DFT results

| Compound | Case | Theory | Remark | Result |
|---|---|---|---|---|
| reduced-density amorphous InGaZnO4 (ρ = 5.53 g cm⁻³) | O atom (neighbours Ga at 1.88 Å (which has 4 O), In at 2.12 Å (5 O), In at 2.18 Å (5 O); 2.89 Å from the defect) at an O vacancy (charge +2; the missing O was bonded to 3 In; nearest metals In at 2.3 Å, In at 2.4 Å, In at 3.0 Å, Ga at 3.5 Å and In at 3.6 Å), 1 eV broadening applied, energy calibrant: measured ZnO peak | r2SCAN with a full core hole | not checked against measurements; a learned potential made the glass; includes a lasting rearrangement of the glass | O K-edge absorption cross section at the 1st of 2 peaks 0.93 Mb; peak absorption cross section at the oxygen K edge (2nd peak out of 2) 0.71 Mb |
| organosilicate glass (SiCOH) with CH2 as a quarter of its bridges (modelled as Si32C16O48H32) | one HCl molecule | rev-vdW-DF2 on r2SCAN+rVV10 geometries | not checked against measurements; the glass is a bond-switching model; in some cells the top is approximate, as no saddle converged, or what the saddle joins is unconfirmed, or the barrier is only a lower bound for its path, or a lower path may be missing | permeation energy barrier ΔE_perm (top of the easiest pathway through the glass, with the free gas as zero), median value for 5 cells 0.80 eV; median diffusion barrier over 5 cells (highest point on the lowest-barrier path through the glass, relative to the lowest-energy site) 1.24 eV |
| the reaction CH3CH2CH2CH* → CH3CH2CH2C* + H* on Al-terminated RuAl(100) | - | r2SCAN+rVV10//rev-vdW-DF2 | the same calculation in rev-vdW-DF2 missed its lab check | forward barrier E_a,fwd, referenced to the adsorbed reactant 1.38 eV |
| bare (0001)-oriented cobalt surface | ordered monolayer of the thiol C12H23F3S (R-SH → RS* + ½ H2, R = 12,12,12-trifluorododecyl), 3.81 × 10¹⁴ molecules/cm², 1 per cell | r2SCAN+rVV10 on rev-vdW-DF2 geometries | not checked against measurements | SAM formation energy per molecule vs the unfunctionalized surface and gas-phase precursor (negative if exothermic) -2.64 eV; work function of the unfunctionalized surface 5.12 eV |
| HfO2:Mg (Pca2₁, 3.12% cation-site substitution, 1.56% of O sites vacant for charge balance) | ε_biax = -1%, (001) film, one Hf31MgO63 SQS, monodomain, axes: 1 long, 3 along P (P = 0 in fluorite) | r2SCAN+rVV10 | not checked against measurements | C44 94 GPa; C55 97 GPa; C66 139 GPa |
| Ru (0001), bare | reaction Ru(C6H6)(chd) → C12H13Ru* + H* (by C-H scission; Ru(C6H6)(chd) = (benzene)(1,3-cyclohexadiene)ruthenium) at a full inhibitor layer of aniline (bound by aniline → C6H6N* + ½ H2; 1.9 per nm²), lateral cell area: 1.57 nm² | rev-vdW-DF2//r2SCAN+rVV10 | not checked against measurements; a spectator ligand has slipped on or left its metal | reaction energy to the adsorbed products, relative to the separated reactants 0.05 eV |
| CNH2 adsorbed on Si/Ti-terminated C54-TiSi2(131) (axes a < b < c) | - | optB88-vdW//rev-vdW-DF2 | the same calculation in rev-vdW-DF2 missed its lab check | formation energy referenced to gas-phase CH4, NH3 and H2 0.79 eV |
| gas-phase reaction MoPhCl5 → MoCl5 + Ph | - | r2SCAN-D4//PBE0-D3(BJ) | not checked against measurements | ΔH_diss(298 K) of the bond 82.2 kJ/mol |